- orthorhombic SnSe [Pnma, orthorhombic]: rev-vdW-DF2 E_form -0.47 eV/atom; vs experimental value: formation enthalpy -88.7 kJ/mol (298.15 K)
- rock-salt HfC [Fm-3m, cubic]: PET-OMAD-S (machine-learned potential) E_form -1.01 eV/atom; vs experimental value: formation enthalpy -219 kJ/mol (NaCl type)
- sodium lithium telluride NaLiTe2 [P3m1, trigonal]: PBE+D3(BJ)-ATM E_form -0.67 eV/atom
- tantalum vanadium oxide TaVO5 [Cmmm, orthorhombic]: DFT (PBE) E_form -2.39 eV/atom
- rubidium yttrium hafnium oxide RbYHf2O6 [P4/mmm, tetragonal]: DFT (r2SCAN) (remark: doubtful: it includes the strain energy of another functional's geometry) E_form -3.51 eV/atom
- Sr2PbO4-type Cd2SnO4: SevenNet-l3i5 (machine-learned potential) E_form -1.32 eV/atom
- lead hafnium titanium oxide Pb2HfTiO6 [P4mm, tetragonal]: DFT (PBE) E_form -2.40 eV/atom
- ScIn2AlO6 [R3], R3 order with 46% unlike pairs: SevenNet-l3i5+D3(BJ) (machine-learned potential) E_form -2.45 eV/atom